First-principles data

1. YMn2B2 (space group I4/mmm), substitutional Ga impurity at the B site (GaB), 1 in 10: r2SCAN+rVV10 ΔE<sub>sub</sub> 0.6 eV